Calculated properties

compound, symmetry, theory, remark, E_form [eV/atom]
La₂Ru₄GeSb₃, No. 115, DFT-PBEsol, -, -0.51
Hf₅Ga₂Si₃, No. 166, MACE-MPA-0 (machine-learned potential), -, -0.42
stannite Cu₂CdGeSe₄, -, DFT (LDA), doubtful: it includes the strain energy of another functional's geometry, -0.28
Eu₄MgIn₃, No. 166, PET-OMat-S (machine-learned potential), -, -0.42
K₂CdGe, No. 63, DFT-PBEsol, -, -0.13
BaPdPO₆, No. 149, DFT-HSE06, -, -1.52
YTaBi₂O₈, No. 71, DFT-r2SCAN, -, -2.22
HgInAsSe, No. 160, PET-OMat-S (machine-learned potential), -, -0.24
VIrRhCo, No. 47, DFT (LDA), -, -0.39
Ca₂CdO₃, No. 15, DFT-r2SCAN, -, -2.60
AuNiS₂, No. 13, DFT-HSE06, -, -0.18
CaMg₃Ti₄N₈, No. 1, vdW-DF2, doubtful: it includes the strain energy of another functional's geometry, -1.50
Ca₃Hf₂Te₇, No. 139, MACE-MPA-0 (machine-learned potential), -, -0.94
LuSnO, No. 129, DFT-PBEsol, -, -2.20
PdSiS, No. 29, DFT-r2SCAN, -, -0.58
Ir₆ZnAl₅, No. 65, DFT-r2SCAN, -, -0.97